Calculated properties

Task: estimate the DFT-r2SCAN result for orthorhombic PrNiGe₃ [Cmmm].
Answer: root mean square electron velocity on the Fermi surface 0.66 ×10⁶ m/s, ω_log 13 meV, Allen–Dynes root-mean-square phonon frequency ω2 15 meV, Eliashberg function moment 2∫ω α²F(ω) dω 99 meV², λ-weighted median phonon energy 12 meV and ħω_max 36 meV

Task: estimate the DFT-r2SCAN result for hexagonal CaZn₂ [P6₃/mmc].
Answer: root mean square electron velocity on the Fermi surface 0.64 ×10⁶ m/s, ω_log 13 meV, Allen–Dynes root-mean-square phonon frequency ω2 15 meV, Eliashberg function moment 2∫ω α²F(ω) dω 93 meV², λ-weighted median phonon energy 13 meV and ħω_max 27 meV

Task: estimate the DFT-r2SCAN result for SrMg2Pt [Cmcm].
Answer: root mean square electron velocity on the Fermi surface 0.52 ×10⁶ m/s, ω_log 11 meV, Allen–Dynes root-mean-square phonon frequency ω2 16 meV, Eliashberg function moment 2∫ω α²F(ω) dω 100 meV², λ-weighted median phonon energy 10 meV and ħω_max 35 meV

Q: What does PBEsol + SOC give for L12 hafnium trialuminide [Pm3̄m]?
A: The root mean square electron velocity on the Fermi surface is 0.88 ×10⁶ m/s, the ω_log is 21 meV, the Allen–Dynes root-mean-square phonon frequency ω2 is 26 meV, the Eliashberg function moment 2∫ω α²F(ω) dω is 240 meV², the λ-weighted median phonon energy is 24 meV and the ħω_max is 42 meV.

Q: What does DFT-r2SCAN give for Zr4C3N [Pm-3m]?
A: The root mean square electron velocity on the Fermi surface is 0.77 ×10⁶ m/s, the ω_log is 41 meV, the Allen–Dynes root-mean-square phonon frequency ω2 is 50 meV, the Eliashberg function moment 2∫ω α²F(ω) dω is 940 meV², the λ-weighted median phonon energy is 56 meV and the ħω_max is 86 meV.

Q: What does DFT-r2SCAN give for orthorhombic Y₃Ru [Pnma]?
A: The root mean square electron velocity on the Fermi surface is 0.24 ×10⁶ m/s, the ω_log is 10 meV, the Allen–Dynes root-mean-square phonon frequency ω2 is 12 meV, the Eliashberg function moment 2∫ω α²F(ω) dω is 57 meV², the λ-weighted median phonon energy is 11 meV and the ħω_max is 24 meV.

Task: estimate the PBEsol + SOC result for WMo3 [Fm-3m].
Answer: root mean square electron velocity on the Fermi surface 0.75 ×10⁶ m/s, ω_log 22 meV, Allen–Dynes root-mean-square phonon frequency ω2 24 meV, Eliashberg function moment 2∫ω α²F(ω) dω 210 meV², λ-weighted median phonon energy 23 meV and ħω_max 33 meV

Q: What does DFT-r2SCAN give for LaY2Ni4Al2 [C2/m]?
A: The root mean square electron velocity on the Fermi surface is 0.31 ×10⁶ m/s, the ω_log is 14 meV, the Allen–Dynes root-mean-square phonon frequency ω2 is 18 meV, the Eliashberg function moment 2∫ω α²F(ω) dω is 130 meV², the λ-weighted median phonon energy is 15 meV and the ħω_max is 43 meV.

Task: estimate the PBEsol + SOC result for orthorhombic SrAu₂Al₅ [Immm].
Answer: root mean square electron velocity on the Fermi surface 0.73 ×10⁶ m/s, ω_log 16 meV, Allen–Dynes root-mean-square phonon frequency ω2 21 meV, Eliashberg function moment 2∫ω α²F(ω) dω 160 meV², λ-weighted median phonon energy 16 meV and ħω_max 50 meV

Q: What does DFT-r2SCAN give for tetragonal La₂IrAu₃Ge₄ [P4mm]?
A: The root mean square electron velocity on the Fermi surface is 0.69 ×10⁶ m/s, the ω_log is 9.8 meV, the Allen–Dynes root-mean-square phonon frequency ω2 is 13 meV, the Eliashberg function moment 2∫ω α²F(ω) dω is 83 meV², the λ-weighted median phonon energy is 9.5 meV and the ħω_max is 30 meV.

Q: What does PBEsol + SOC give for fluorite-type AuGa₂?
A: The root mean square electron velocity on the Fermi surface is 1.11 ×10⁶ m/s, the ω_log is 9.4 meV, the Allen–Dynes root-mean-square phonon frequency ω2 is 13 meV, the Eliashberg function moment 2∫ω α²F(ω) dω is 90 meV², the λ-weighted median phonon energy is 10 meV and the ħω_max is 23 meV.

Q: What does DFT-r2SCAN give for tetragonal LiRh₂Si₂ [P4/mbm]?
A: The root mean square electron velocity on the Fermi surface is 0.66 ×10⁶ m/s, the ω_log is 13 meV, the Allen–Dynes root-mean-square phonon frequency ω2 is 23 meV, the Eliashberg function moment 2∫ω α²F(ω) dω is 200 meV², the λ-weighted median phonon energy is 14 meV and the ħω_max is 58 meV.

Task: estimate the DFT-r2SCAN result for AuSb2 [Pa-3].
Answer: root mean square electron velocity on the Fermi surface 0.79 ×10⁶ m/s, ω_log 8.4 meV, Allen–Dynes root-mean-square phonon frequency ω2 11 meV, Eliashberg function moment 2∫ω α²F(ω) dω 46 meV², λ-weighted median phonon energy 7.4 meV and ħω_max 20 meV

Task: estimate the DFT-r2SCAN result for rhombohedral Zr₃O [R32].
Answer: root mean square electron velocity on the Fermi surface 0.24 ×10⁶ m/s, density of states at the Fermi level for both spins 0.34 per eV per atom, electron–phonon coupling constant λ 0.24, λtr 0.25, energy below which phonons contribute 50% of the transport coupling constant λtr 18 meV and phonon energy ħω below which 50% of the resistivity ρ(77 K) arises 15 meV

Task: estimate the DFT-r2SCAN result for B2 ruthenium aluminide [Pm3̄m].
Answer: root mean square electron velocity on the Fermi surface 0.65 ×10⁶ m/s, ω_log 20 meV, Allen–Dynes root-mean-square phonon frequency ω2 23 meV, Eliashberg function moment 2∫ω α²F(ω) dω 200 meV², λ-weighted median phonon energy 18 meV and ħω_max 45 meV

Task: estimate the DFT-r2SCAN result for L12 ScRh₃.
Answer: root mean square electron velocity on the Fermi surface 0.46 ×10⁶ m/s, ω_log 18 meV, Allen–Dynes root-mean-square phonon frequency ω2 19 meV, Eliashberg function moment 2∫ω α²F(ω) dω 160 meV², λ-weighted median phonon energy 18 meV and ħω_max 30 meV

Task: estimate the PBEsol + SOC result for hexagonal La₂Au₆Si₃ [P6̄2m].
Answer: root mean square electron velocity on the Fermi surface 0.41 ×10⁶ m/s, ω_log 9.3 meV, Allen–Dynes root-mean-square phonon frequency ω2 17 meV, Eliashberg function moment 2∫ω α²F(ω) dω 150 meV², λ-weighted median phonon energy 8.6 meV and ħω_max 44 meV

Q: What does DFT-r2SCAN give for orthorhombic YNiGe₃ [Cmmm]?
A: The root mean square electron velocity on the Fermi surface is 0.70 ×10⁶ m/s, the ω_log is 13 meV, the Allen–Dynes root-mean-square phonon frequency ω2 is 16 meV, the Eliashberg function moment 2∫ω α²F(ω) dω is 110 meV², the λ-weighted median phonon energy is 12 meV and the ħω_max is 39 meV.

Task: estimate the DFT-r2SCAN result for LaRhGe3 [I4mm].
Answer: root mean square electron velocity on the Fermi surface 0.62 ×10⁶ m/s, ω_log 15 meV, Allen–Dynes root-mean-square phonon frequency ω2 17 meV, Eliashberg function moment 2∫ω α²F(ω) dω 110 meV², λ-weighted median phonon energy 14 meV and ħω_max 33 meV

Q: What does PBEsol + SOC give for tetragonal CuAuSn [I4/mmm]?
A: The root mean square electron velocity on the Fermi surface is 1.04 ×10⁶ m/s, the ω_log is 7.7 meV, the Allen–Dynes root-mean-square phonon frequency ω2 is 10 meV, the Eliashberg function moment 2∫ω α²F(ω) dω is 47 meV², the λ-weighted median phonon energy is 7.0 meV and the ħω_max is 25 meV.

Q: What does DFT-r2SCAN give for MnP-type rhodium monoarsenide?
A: The root mean square electron velocity on the Fermi surface is 0.38 ×10⁶ m/s, the ω_log is 15 meV, the Allen–Dynes root-mean-square phonon frequency ω2 is 17 meV, the Eliashberg function moment 2∫ω α²F(ω) dω is 130 meV², the λ-weighted median phonon energy is 15 meV and the ħω_max is 33 meV.

Q: What does DFT-r2SCAN give for cubic Li₂AgAl [F4̄3m]?
A: The root mean square electron velocity on the Fermi surface is 1.08 ×10⁶ m/s, the ω_log is 19 meV, the Allen–Dynes root-mean-square phonon frequency ω2 is 27 meV, the Eliashberg function moment 2∫ω α²F(ω) dω is 270 meV², the λ-weighted median phonon energy is 21 meV and the ħω_max is 51 meV.

Task: estimate the PBEsol + SOC result for tetragonal Ag₃BiSe₄ [I4̄2m].
Answer: root mean square electron velocity on the Fermi surface 0.34 ×10⁶ m/s, ω_log 5.4 meV, Allen–Dynes root-mean-square phonon frequency ω2 9.4 meV, Eliashberg function moment 2∫ω α²F(ω) dω 53 meV², λ-weighted median phonon energy 4.3 meV and ħω_max 22 meV

Task: estimate the PBEsol + SOC result for B33 HfNi [Cmcm].
Answer: root mean square electron velocity on the Fermi surface 0.38 ×10⁶ m/s, ω_log 10 meV, Allen–Dynes root-mean-square phonon frequency ω2 14 meV, Eliashberg function moment 2∫ω α²F(ω) dω 77 meV², λ-weighted median phonon energy 12 meV and ħω_max 30 meV